| compound | space group | system | method | remark | result |
|---|---|---|---|---|---|
| HCOOH* → COOH* + H* step on the (111) facet of Ir precovered with 1.9 hfac per nm² | - | 1.61 nm² cell, hfac: hexafluoroacetylacetonate | harmonic transition-state theory on r²SCAN+rVV10//rev-vdW-DF2 | the same calculation in rev-vdW-DF2 missed its lab check on clean surfaces' barriers | log10(kf/s⁻¹) at 200 °C 5.9; log10(kf/s⁻¹) at 300 °C 7.0; log10(kf/s⁻¹) at 400 °C 7.7; log₁₀(k_−1/s⁻¹), reverse step, per site with θ = 1 for each reacting adsorbate, T = 300 °C 0.5 |
| bare (100) face of TiN | - | Cl atom (in CH3AlCl; bonded to Al, and to Ti of the surface) of the adsorbed product of the step AlMe2Cl → AlMeCl* + Me*, coverage 0.86 per nm² | r²SCAN+rVV10 | the program warned about the relaxation's electronic state; the product may have lower forms | interatomic distance between bonded Cl and Al atoms 2.23 Å; chlorine–titanium bond distance to the surface 2.66 Å; Δz above the uppermost heavy atom of the adsorbate-free surface 2.6 Å |
| monoclinic zirconium oxide | - | F_{O}–Ti_{Zr} center, charge 0, spin 1/2, on the O site with 3 Zr at a mean 2.09 Å, about C1 symmetry, nucleus: Zr with 7 O at 2.06 to 2.29 Å, 3.38 Å from the atom with the most spin | DD-PBE0 on HSE06 geometries | hardly checked against measurements for such a metal; the isotropic part is numerically unsure by about 3 MHz; the isotropic part lacks core polarization | isotropic hyperfine parameter a for zirconium-91 -4.70 MHz |
| GaAs(110) (bare) | - | band of the symmetric C-H stretch of CH3 bonded to Si (3 modes per cell) at the reacting site after the step SiMe3(NMe2) → SiMe3* + NMe2*, 1.4 nm² cell | r²SCAN+rVV10 | the product may have lower forms | intensity-weighted centroid of the harmonic frequencies 2991 cm^-1; anharmonic vibrational frequency in the Morse approximation 2862 cm^-1; harmonic frequency with H replaced by D 2147 cm^-1 |
| bare α-Al2O3(0001) | - | band of the antisymmetric deformation of CH3 bonded to Si (the lower in wavenumber of 2 such; 5 modes per cell) at the reacting site after the step SiMe3Cl → SiMe3* + Cl*, 1.4 nm² cell | DFT-PBEsol | such values missed their lab check in r2SCAN+rVV10; other bonds also changed, which the equation doesn't show; the product may have lower forms | intensity-weighted centroid of the harmonic frequencies 1369 cm^-1 |
| calcium and titanium co-doped AlN, hexagonal BN-like polymorph with planarity enforced, 8.33% and 8.33% of cation sites respectively | - | clamped to the wurtzite phase's (0001) plane at +2% biaxial strain, one quasi-random Al40Ca4Ti4N48 cell | DFT-r2SCAN | not checked against measurements | relative energy (wurtzite film = 0) 241.2 meV per formula unit |
| vacancy on an O site with Cl incorporated, near the interface of Al2O3 on In0.5Ga0.5As(001) with As termination | - | 1.0 Å into the amorphous Al2O3 from interface 1, the upper As-terminated (001) face of In0.5Ga0.5As against Al2O3 | HISS | one site in one model; includes a wider rearrangement of the stack; not checked against measurements | ΔE_rxn for passivation at EF = (EC + EV)/2 of In0.5Ga0.5As (molecular Cl2 reservoir, negative = exothermic) -1.05 eV; passivation reaction energy (negative if exothermic) from HCl, releasing 1/2 H2, Fermi level at mid-gap of In0.5Ga0.5As -0.03 eV |
| low quartz (silicon dioxide) | - | As_{Si}–Zr_{Si} center, charge 0, spin 1/2, about C1 symmetry, nucleus: O with 1 Si at 1.63 Å, 1 As at 1.86 Å and 1 Zr at 2.84 Å, 1.86 Å from the atom with the most spin | r²SCAN on HSE06 geometries | this charge is never the stable one | electric quadrupole interaction constant eQV_zz/h of O-17 -5.58 MHz; net unpaired spin inside the atomic Voronoi polyhedron 0.228 electrons |
| w-aluminum nitride | - | Li_{Al}–S_{N} center, charge 0, spin 1/2, about Cs symmetry, nucleus: Li with 3 N at 1.88 to 2.21 Å and 1 S at 2.17 Å, part of the defect, 2.21 Å from the atom with the most spin | DD-PBE0 on HSE06 geometries | - | isotropic hyperfine constant a(⁷Li) -2.91 MHz; dipolar HFCC A_dip of ⁷Li (A∥ = A_iso + 2A_dip) 3.34 MHz; e²qQ/h for ⁷Li 0.44 MHz; net unpaired spin inside the atomic Voronoi polyhedron 0.030 electrons |
| monoclinic hafnium dioxide | - | Al_{Hf}–Al_{Hf} center, net spin 2 μB at charge +2 and 1 μB at charge +1 | DD-r²SCAN | the same atoms are lower as another defect | generalized coordinate change ΔQ, charge states +2/+1 3.53 amu^½ Å; peak atomic displacement for the +2/+1 charge-state pair 0.34 Å |
| gaseous Se(vinyl)Cl | - | name: chloro(vinyl)selenium | G0W0@ωB97X-D3(BJ)//ωB97X-D3(BJ) | not checked against measurements | IE of occupied level 10, numbered from the top with degenerate levels merged 22.0 eV; IE of occupied level 11, numbered from the top with degenerate levels merged 24.8 eV; IE of occupied level 12, numbered from the top with degenerate levels merged 26.4 eV |
| indium gallium oxide (amorphous, 3 In per 1 Ga) | - | O atom (bonded to 4 In; 3.22 Å from the defect) at interstitial H (charge +1; as a hydroxyl; nearest metals Ga at 2.4 Å, In at 2.6 Å, In at 2.7 Å, In at 2.8 Å and In at 3.1 Å) | DFT-r2SCAN | such values missed their lab check; a learned potential made the glass; the sign means little, as η is near 1 | C_Q (e²qQ/h) of ¹⁷O -2.16 MHz; quadrupolar asymmetry parameter ηQ 0.91 |
| interstitial B in the subsurface of ferromagnetic Ni(100) | - | 1.8 B atoms/nm², most stable site 2.15 to 4.3 Å deep | rev-vdW-DF2 | - | maximal displacement magnitude among host atoms 0.22 Å; energy cost of distorting the host lattice 0.69 eV |
| Ni2Al3 | P-3m1, No. 164 | La_{Al}, the lowest of the inequivalent sites | RPBE on r²SCAN geometries | not checked against measurements | dissolution energy of La with elemental bulk La and Al as reference states 2.36 eV |
| indium gallium oxide (amorphous, 1 In per 5 Ga) | - | Ga atom (bonded to 4 O; 3.50 Å from the defect) at an O vacancy holding one H (charge -1; as H on metal; the missing O was bonded to 3 Ga; nearest metals Ga at 1.8 Å, Ga at 1.8 Å, Ga at 2.6 Å, Ga at 3.4 Å and Ga at 3.5 Å) | DFT-r2SCAN | not checked against measurements; a learned potential made the glass; metals trap two of the electrons, and in HSE06 such forms are almost never as stable as charge +1; includes a lasting rearrangement of the glass; without the cell's charged background, about 0.2 eV higher per unit of positive charge; with the core hole its sign may differ | initial-state Ga 1s core-level shift (CLS) from the mean Ga binding energy in the defect-free film 0.05 eV; Ga 1s BE shift (initial state only, same atom, defective minus pristine) -0.04 eV |
| bare In0.5Ga0.5As(110) | - | intact adsorbed EtSH, coverage 0.69 per nm² | r²SCAN on r²SCAN+rVV10 geometries | the alloy is an ordered stand-in | vacuum level with the adsorbate relative to that of the adsorbate-free surface -0.50 eV |
| ZrO2:(Sc,V) in the polar Pca2₁ phase, on 3.12% and 3.12% of cation sites respectively | - | stress-free, one quasi-random Zr30ScVO64 cell, uniform polarization reversal with the polar and spacer layers swapping roles | r²SCAN+rVV10 | - | volume per cation at the transition state 33.91 Å^3; calculated band-gap energy (at the transition state) 2.45 eV |
| hexagonal boron nitride | - | Mg_{B}–V_{N} center, at the measured lattice, charge -1, spin 1/2, about Cs symmetry, nucleus: B with 3 N at 1.43 Å, 2.42 Å from the atom with the most spin | r²SCAN on HSE06 geometries | in a test radical the isotropic part was over 25% off the all-electron value | ¹¹B Fermi contact term A_iso 6.64 MHz; dipolar hyperfine coupling T of ¹¹B (A∥ = a_iso + 2T) 3.03 MHz |
| P diffusion along the coincidence interface of Rh(111) with N-terminated WC-type TaN(0001) | - | matched at 16:13 surface cells, rotated by 13.9°, TaN strained by 1.5% and 1.5% | DFT-r2SCAN | this method missed its lab check; an idealized interface | ΔE_seg (reference: most stable solute site in bulk Rh, negative = segregation favored) -0.93 eV |
| the aqueous cleavage of the Si-H bond of SiH(GeH3)(OH)-H (a cluster model of SiGe) by HF2⁻ | - | 3 further explicit waters, etchant at 1 mol/L, associative path | ωB97M-V/C-PCM//B3LYP-D4 | this method missed its lab check; the change with temperature is unreliable | base-10 logarithm of the per-bond Eyring rate in s⁻¹ at 80 °C and an etchant concentration of 1 mol L⁻¹ 3.2 |
| gallium zinc oxide (amorphous, 5 Ga per 1 Zn) | - | O atom (bonded to 2 Ga and 1 Zn; 2.76 Å from the defect) at interstitial H (charge -1; as H on metal; nearest metals Zn at 1.6 Å, Ga at 1.8 Å, Ga at 2.7 Å, Ga at 2.8 Å and Ga at 2.8 Å) | DFT-r2SCAN | not checked against measurements; a learned potential made the glass; usually not the lowest form at this charge; without the cell's charged background, about 0.2 eV higher per unit of positive charge; with the core hole its sign may differ | initial-state O 1s core-level shift (CLS) from the mean O binding energy in the defect-free film 0.24 eV; O 1s BE shift (initial state only, same atom, defective minus pristine) -0.02 eV |
| 4H-silicon carbide | - | complex of Si on the C site and vanadium substituting for Si, 4H polytype, charge +1, on the C site with 4 Si at 1.89 Å and the Si site with 4 C at 1.88 to 1.89 Å, atom: Si with 3 Si at 2.20 Å and 1 V at 2.29 Å, part of the defect | r²SCAN ΔSCF | such values missed their lab check; the frozen core may make Si's shifts 10 to 20% too large | Si 2p core-level binding energy shift relative to the average over Si sites in the perfect crystal -2.47 eV; Si 2p initial-state CLS vs. site-averaged Si in the defect-free host -1.94 eV; final-state relaxation contribution to the Si 2p BE shift from the perfect-lattice Si site average -0.53 eV |
| Ge–O bond cleavage in GeF3-OSiH3, a cluster model of oxidized SiGe, via acidic hydrolysis with H3O⁺ in aqueous solution | - | 3 further explicit waters, etchant at 1 mol/L, associative path | PBE0-D3(BJ)/SMD//B3LYP-D4 | this method missed its lab check | free-energy difference at 25 °C (first intermediate, an adduct, minus separated reactants) 21.2 kJ/mol; Gibbs energy at 25 °C of the second transition state, where the germanium–oxygen bond forms, referenced to infinitely separated reactants 25.5 kJ/mol; second-intermediate free energy referenced to the free reactants (adduct, 25 °C) 4.5 kJ/mol; TS3 free energy referenced to the free reactants (H transfer, 25 °C) 21.7 kJ/mol; G_rel of the 3rd intermediate (adduct, T = 25 °C, zero at isolated reactants) 6.5 kJ/mol; Gibbs free energy change from the separated reactants to the fourth intermediate (an adduct) at 25 °C 12.3 kJ/mol |
| single Sc atom on freestanding monolayer 1H-WS2 with an O_S substitutional defect in the upper face | - | at the transition state for passing through | r²SCAN+rVV10 | - | out-of-plane position relative to the sheet center plane -0.51 Å; QTAIM charge of Sc 1.55 e; Hirshfeld spin population of Sc, N↑ − N↓ 0.23 μB; net spin moment 1 μB; nearest-neighbor Sc–O distance 1.97 Å; nearest-neighbor Sc–S distance 2.30 Å |